Simulation summary

Within LDA, a neutral S monovacancy (site 3 of 4) in MoSTe [P3m1, trigonal] (36-atom simulation cell, with respect to the elemental phases) (remark: doubtful: it includes the strain energy of another functional's geometry) is found to have a defect formation enthalpy ΔH$_f$ of 3.28 eV.

Within PBE+D3(BJ), Mo$_2$SSe$_2$Te [P2$_1$/m, monoclinic] is found to have a lattice constant a of 5.694 Å, a unit-cell edge length b of 3.304 Å and a unit cell dimension c of 13.22 Å.